Calculated properties

Compound	Space group	Functional	Result
MgIr6Al5	Immm	r2SCAN	unscreened Drude plasma energy 5.33 eV; solar energy absorption of an opaque layer 47 %; luminous transmittance T_lum for a 10 nm thin film 32 %; average interband dielectric loss factor ε″ over the 800–2500 nm band 17
Mg2Zn2In3 intermetallic	No. 65	r2SCAN	unscreened Drude plasma energy 7.61 eV; lowest of the three principal unscreened plasma energies 6.84 eV; lowest plasmon energy 11.42 eV; Q_LSP (−ε′/ε″) at 633 nm 1.3; solar energy absorption of an opaque layer 16 %; luminous transmittance T_lum for a 10 nm thin film 13 %
Nb3Sb2S6	No. 193	r2SCAN	unscreened Drude plasma energy 2.42 eV; lowest of the three principal unscreened plasma energies 2.11 eV; lowest plasmon energy 20.10 eV; solar energy absorption of an opaque layer 61 %; luminous transmittance T_lum for a 10 nm thin film 37 %; spectral width of the hyperbolic regime 0.00 eV
BaAu4	I4/mmm	r2SCAN	unscreened Drude plasma energy 3.91 eV; lowest of the three principal unscreened plasma energies 2.33 eV; Q_LSP (−ε′/ε″) at 633 nm 0.54; solar energy absorption of an opaque layer 44 %; luminous transmittance T_lum for a 10 nm thin film 42 %; spectral width of the hyperbolic regime 0.19 eV